DFT (r2SCAN) run on Ca2CuGa3Ge4 in P-4m2 finished: field gradient Vzz (Ca) = -0.40 ×10²¹ V/m², field gradient's asymmetry (Ca) = 0.37, quadrupole coupling size (Ca) = 0.394 MHz, highest NQR line (Ca) = 0.083 MHz, field gradient Vzz (Cu) = -1.58 ×10²¹ V/m², field gradient's asymmetry (Cu) = 0.00